DFT results

| crystal | symmetry | method | reciprocal of the direction-averaged inverse hole effective mass [m_e] | VRH shear modulus G [GPa] | Young's modulus (Voigt–Reuss–Hill average) [GPa] | elastic stiffness coefficient c11 [GPa] | elastic stiffness coefficient c12 [GPa] |
|---|---|---|---|---|---|---|---|
| Ba2BiH | P4/nmm | r2SCAN meta-GGA | 0.330 | 20.57 | 50.19 | 56.52 | 17.98 |